{"formula": "short-circuited SrRuO3/BaTiO3/SrRuO3 (001) capacitor with a tetragonal P4mm film and SrO-terminated electrodes", "case": "25 cation planes thick, ending in TiO2, cubic perovskite SrRuO3 strained to fit the film, abrupt single-domain model, planes counted from the interface that the polarization points away from", "xc": "r2SCAN+rVV10", "remark": "not checked against measurements", "g(EF) for cation layer 13 [per eV per cation]": 2.4e-08, "g(EF) for cation layer 14 [per eV per cation]": 1.4e-09, "g(EF) for cation layer 15 [per eV per cation]": 1.3e-07, "g(EF) for cation layer 16 [per eV per cation]": 8.8e-09, "g(EF) for cation layer 17 [per eV per cation]": 1.6e-06, "g(EF) for cation layer 18 [per eV per cation]": 1.3e-07}
{"formula": "short-circuited SrRuO3/PbTiO3/SrRuO3 (001) capacitor with a tetragonal P4mm film and SrO-terminated electrodes", "case": "17 cation planes thick, ending in TiO2, cubic perovskite SrRuO3 strained to fit the film, abrupt single-domain model, planes counted from the interface that the polarization points away from", "xc": "r2SCAN+rVV10", "remark": "not checked against measurements", "g(EF) for cation layer 13 [per eV per cation]": 4.5e-05, "g(EF) for cation layer 14 [per eV per cation]": 4.5e-05, "g(EF) for cation layer 15 [per eV per cation]": 0.00076, "g(EF) for cation layer 16 [per eV per cation]": 0.0019, "g(EF) for cation layer 17 [per eV per cation]": 0.028}